First-principles data

SnGe5S2Te4 (Cm) (+1% uniaxial strain along [100]) was studied in HSE06, where its calculated smallest valence-to-conduction band gap at the same k-point equals 0.749 eV, its energy relative to the unstrained structure equals 0.364 meV per atom and its uniaxial stress σ (positive in tension) equals 0.420 GPa.